{"formula": "ScAl7N8", "sg": "Cm", "case": "Zn replacing Al (Zn_Al), ordered alloy, Wyckoff position 2a, coordinated by 4 N at an average distance of 1.91 Å", "xc": "r²SCAN", "unpaired electrons (charge 0)": 1, "unpaired electrons (charge -1)": 0.0}
{"formula": "sinoite (Si2ON2)", "case": "Zn replacing Si (Zn_Si)", "xc": "r²SCAN", "unpaired electrons (charge -1)": 1, "unpaired electrons (charge -2)": 0.0}
{"formula": "YAl3N4", "sg": "Cm", "case": "Zr on Al's site, an ordered alloy, on the 2a site with 4 N neighbours at a mean 1.95 Å", "xc": "r²SCAN", "unpaired electrons (charge +1)": 0.0, "unpaired electrons (charge 0)": 1}
{"formula": "InAl7N8", "sg": "Cm", "case": "C replacing Al (C_Al), ordered compound, not a random alloy, Wyckoff site 4b, 4 × N at d_avg = 1.89 Å", "xc": "r²SCAN", "unpaired electrons (charge +1)": 0.0, "unpaired electrons (charge 0)": 1, "unpaired electrons (charge -1)": 0.0, "local moment on the C atom (charge 0, in its PAW sphere) [μB]": 0.43}